Simulation summary

Within r2SCAN + spin-orbit coupling, conduction electrons in spinel MgO4Rh2 is found to have a thermoelectric power (TEP) at 300 K with doping of 1e+18 per cubic centimetre of -593 μV K⁻¹, a thermoelectric power (TEP) at 300 K with doping of 1e+19 per cubic centimetre of -395 μV K⁻¹, a thermoelectric power (TEP) at 300 K with doping of 1e+20 per cubic centimetre of -205 μV K⁻¹ and a thermoelectric power (TEP) at 300 K with doping of 1e+21 per cubic centimetre of -65 μV K⁻¹.
Holes in cubic AuSbSr2 (Fm-3m, no. 225) was studied in HSE06 + spin-orbit coupling, where its thermoelectric power (TEP) at 300 K with doping of 1e+18 per cubic centimetre equals 452 μV K⁻¹, its thermoelectric power (TEP) at 300 K with doping of 1e+19 per cubic centimetre equals 258 μV K⁻¹, its thermoelectric power (TEP) at 300 K with doping of 1e+20 per cubic centimetre equals 99 μV K⁻¹ and its thermoelectric power (TEP) at 300 K with doping of 1e+21 per cubic centimetre equals 45 μV K⁻¹.